(0001)-oriented rhombohedral lithium bismuthate surface in #148 by r²SCAN+rVV10 → IE (semilocal DFT) 7.40 eV, CBM depth below vacuum (semi-local functional) 5.68 eV
(001)-oriented tetragonal TaCu<sub>2</sub>LiS<sub>4</sub> surface in #111, against: water by r²SCAN+rVV10 → IE (semilocal DFT) 3.90 eV, CBM depth below vacuum (semi-local functional) 1.87 eV
(1-11)-oriented triclinic MgRb<sub>4</sub>O<sub>3</sub> surface in #2 by r²SCAN+rVV10 (remark: about 0.7 eV more on a face of like energy) → IE (semilocal DFT) 1.11 eV, CBM depth below vacuum (semi-local functional) -1.62 eV
(0001)-oriented rhombohedral GaCdLiO<sub>3</sub> surface in #166 by r²SCAN+rVV10 → IE (semilocal DFT) 8.04 eV, CBM depth below vacuum (semi-local functional) 6.00 eV
(010)-oriented orthorhombic GaMgLiO<sub>3</sub> surface in #36, atoms: as cut by r²SCAN+rVV10 → IE (semilocal DFT) 5.79 eV, CBM depth below vacuum (semi-local functional) 2.35 eV
(001)-oriented monoclinic ordered Mg<sub>0.8</sub>Cd<sub>0.2</sub>Te surface in #4, against: water by r²SCAN+rVV10 (remark: about 0.4 eV more on a face of like energy) → IE (semilocal DFT) 6.00 eV, CBM depth below vacuum (semi-local functional) 3.28 eV
Cs2Rb6K6Si4Te3F24 in R-3m, (0001) surface by r²SCAN → IE (semilocal DFT) 2.62 eV, CBM depth below vacuum (semi-local functional) 0.06 eV
(0001)-oriented trigonal Ni<sub>4</sub>Li<sub>2</sub>O<sub>5</sub> surface in #164, against: water by r²SCAN+U+rVV10 → IE (semilocal DFT) 2.98 eV, CBM depth below vacuum (semi-local functional) -0.68 eV
(010)-oriented monoclinic HfThO<sub>4</sub> surface in #15, against: InP by r²SCAN (remark: about 0.9 eV less on a face of like energy) → IE (semilocal DFT) 7.60 eV, CBM depth below vacuum (semi-local functional) 2.42 eV
(0001)-oriented rhombohedral VLi<sub>2</sub>F<sub>6</sub> surface in #148 by r²SCAN+rVV10 → IE (semilocal DFT) 7.50 eV, CBM depth below vacuum (semi-local functional) 6.68 eV
(001)-oriented monoclinic NbCuF<sub>8</sub> surface in #12 by r²SCAN+rVV10 → IE (semilocal DFT) 10.34 eV, CBM depth below vacuum (semi-local functional) 8.37 eV
CuIn2SbF14 in P-1, (001) surface by r²SCAN+rVV10 → IE (semilocal DFT) 11.25 eV, CBM depth below vacuum (semi-local functional) 10.01 eV
(100)-oriented tetragonal Hf<sub>3</sub>PbSi<sub>4</sub>O<sub>16</sub> surface in #115 by r²SCAN+rVV10 → IE (semilocal DFT) 8.24 eV, CBM depth below vacuum (semi-local functional) 5.81 eV
(001)-oriented stannite CdCu<sub>2</sub>SiTe<sub>4</sub> surface, against: TiO2 by r²SCAN+rVV10 → IE (semilocal DFT) 4.60 eV, CBM depth below vacuum (semi-local functional) 3.85 eV
(001)-oriented monoclinic Re<sub>2</sub>W<sub>5</sub>O<sub>22</sub> surface in #5 by r²SCAN+U+rVV10 → IE (semilocal DFT) 8.82 eV, CBM depth below vacuum (semi-local functional) 6.30 eV
(110)-oriented monoclinic NaGeSiN<sub>3</sub> surface in #9 by r²SCAN+rVV10 → IE (semilocal DFT) 4.82 eV, CBM depth below vacuum (semi-local functional) 0.84 eV
(100)-oriented monoclinic WNb<sub>2</sub>Ti<sub>3</sub>O<sub>14</sub> surface in #12 by r²SCAN+rVV10 → IE (semilocal DFT) 9.04 eV, CBM depth below vacuum (semi-local functional) 7.35 eV
(110)-oriented half-Heusler titanium cobalt antimonide surface by r²SCAN → IE (semilocal DFT) 4.57 eV, CBM depth below vacuum (semi-local functional) 3.37 eV
(100)-oriented monoclinic InNHCl surface in #14 by r²SCAN+rVV10 → IE (semilocal DFT) 6.66 eV, CBM depth below vacuum (semi-local functional) 3.76 eV
(10-10)-oriented hexagonal Nb<sub>3</sub>LaO<sub>9</sub> surface in #176 by r²SCAN → IE (semilocal DFT) 8.01 eV, CBM depth below vacuum (semi-local functional) 4.14 eV
(001)-oriented monoclinic Cd<sub>6</sub>OHS<sub>5</sub>Cl surface in #11 by r²SCAN+rVV10 → IE (semilocal DFT) 7.18 eV, CBM depth below vacuum (semi-local functional) 5.51 eV
HgCdAs4O12 in C2/m, (011) surface by r²SCAN+rVV10 (remark: about 0.3 eV less on a face of like energy) → IE (semilocal DFT) 7.87 eV, CBM depth below vacuum (semi-local functional) 6.00 eV
(010)-oriented orthorhombic TlIn<sub>3</sub>O<sub>8</sub>H<sub>5</sub>F surface in #31 by r²SCAN+rVV10 → IE (semilocal DFT) 8.34 eV, CBM depth below vacuum (semi-local functional) 6.77 eV
(11-20)-oriented hexagonal ordered Ge<sub>0.125</sub>Si<sub>0.875</sub>C surface in #186, against: water by r²SCAN+rVV10 → IE (semilocal DFT) 6.04 eV, CBM depth below vacuum (semi-local functional) 3.52 eV
(010)-oriented monoclinic SnSO<sub>4</sub>F<sub>2</sub> surface in #14 by r²SCAN+rVV10 → IE (semilocal DFT) 9.94 eV, CBM depth below vacuum (semi-local functional) 6.51 eV
GeSiS3 in Pc, (010) surface by r²SCAN+rVV10 → IE (semilocal DFT) 5.18 eV, CBM depth below vacuum (semi-local functional) 3.31 eV
(001)-oriented orthorhombic TaLa<sub>2</sub>NaRb<sub>4</sub>O<sub>8</sub> surface in #64 by r²SCAN+rVV10 → IE (semilocal DFT) 1.11 eV, CBM depth below vacuum (semi-local functional) -2.18 eV
(100)-oriented triclinic MgYLa<sub>2</sub>SiN<sub>5</sub> surface in #2 by r²SCAN+rVV10 (remark: about 0.6 eV more on a face of like energy) → IE (semilocal DFT) 2.83 eV, CBM depth below vacuum (semi-local functional) 2.27 eV
(010)-oriented orthorhombic Sn<sub>2</sub>BaO<sub>5</sub> surface in #63 by r²SCAN → IE (semilocal DFT) 3.71 eV, CBM depth below vacuum (semi-local functional) 1.59 eV
(010)-oriented orthorhombic CuK<sub>2</sub>P surface in #63 by r²SCAN+rVV10 (remark: about 0.3 eV more on a face of like energy) → IE (semilocal DFT) 2.95 eV, CBM depth below vacuum (semi-local functional) 1.66 eV
GaAsO4 in C2221, (110) surface by r²SCAN+rVV10 (remark: about 0.4 eV more on a face of like energy) → IE (semilocal DFT) 9.09 eV, CBM depth below vacuum (semi-local functional) 5.01 eV
(100)-oriented cubic NiMg<sub>3</sub>O<sub>4</sub> surface in #221, atoms: as cut, against: Si by r²SCAN+U+rVV10 (remark: from the mean of two faces 0.8 eV apart) → IE (semilocal DFT) 4.94 eV, CBM depth below vacuum (semi-local functional) 1.02 eV, semilocal electron injection barrier Φ<sub>e</sub> from Si 3.55 eV, hole barrier height from Si (semilocal DFT) -0.37 eV, semilocal min(CBO, VBO) vs. Si -0.37 eV